1. IrSn2 [Fm-3m, #225]: r²SCAN+SOC density of states within about 0.4 eV of the Fermi level 0.404 states/eV per atom
2. W2As3 [C2/m, #12]: HSE12s density of states within about 0.4 eV of the Fermi level 0.261 states/eV per atom
3. TiTa2Mo5 [I4/mmm, #139]: r²SCAN+SOC density of states within about 0.4 eV of the Fermi level 0.793 states/eV per atom
4. Ta3Nb4Co6 [R-3m, #166]: r2SCAN density of states within about 0.4 eV of the Fermi level 0.971 states/eV per atom, shear modulus (Hill average) 113.8 GPa, Young's modulus (Hill average) 293.8 GPa, elastic constant C11 409.7 GPa, elastic constant C12 128.6 GPa, elastic constant C13 158.2 GPa
5. Mg2PdGa8 [P4/mmm, #123], neutral Ga-site vacancy (site 2 of 3), 33 atoms/cell: PBEsol density of states within about 0.4 eV of the Fermi level 0.363 states/eV per atom
6. Sc2Co2RhSn2 [Cm, #8]: LDA density of states within about 0.4 eV of the Fermi level 0.673 states/eV per atom
7. ordered Hf0.5Ti0.5NiSi4 [P1, #1], neutral Ni-site vacancy (5-fold site), 36 atoms/cell: HSE06 density of states within about 0.4 eV of the Fermi level 0.294 states/eV per atom
8. SrAu4Zn6 [P-6m2, #187], neutral Zn-site vacancy (11-fold site), 33 atoms/cell: HSE06 density of states within about 0.4 eV of the Fermi level 0.305 states/eV per atom
9. Ca2Rh3Ni [R-3m, #166], Mn replacing Ni, site fraction 1/4: r2SCAN density of states within about 0.4 eV of the Fermi level 0.707 states/eV per atom, spin polarisation near the Fermi level 27.66 %, net spin moment of the cell 0.163 μB, largest spin moment on one atom 3.768 μB
10. Gd3S4 [I-43d]: HSE06 density of states within about 0.4 eV of the Fermi level 0.369 states/eV per atom, spin polarisation near the Fermi level 73.32 %, largest spin moment on one atom 7.111 μB
11. Cu3AsSe4 [P-43m, #215]: LDA density of states within about 0.4 eV of the Fermi level 0.461 states/eV per atom
12. NbTi3O8 [Pmm2, #25]: rev-vdW-DF2 density of states within about 0.4 eV of the Fermi level 0.492 states/eV per atom
13. SrCa2Ag9 [C2/m]: PBEsol density of states within about 0.4 eV of the Fermi level 0.424 states/eV per atom
14. IrCoNi2Al4 [R-3m, #166]: r2SCAN density of states within about 0.4 eV of the Fermi level 0.359 states/eV per atom, spin polarisation near the Fermi level -18.25 %, largest spin moment on one atom 1.263 μB
15. WMo8Pt3 [P2/m], neutral Pt-on-Mo antisite (site 5 of 5), 24-atom cell: r2SCAN density of states within about 0.4 eV of the Fermi level 0.740 states/eV per atom
16. PdSn5 [Fmmm, #69], Ga replacing Sn (site 1 of 3), site fraction 1/20: HSE06 density of states within about 0.4 eV of the Fermi level 0.381 states/eV per atom